Calculated properties

When L10 PdZn [P4/mmm, #123] is calculated with DFT-r2SCAN, the mean energy of a set of vacancies is 1.03 eV.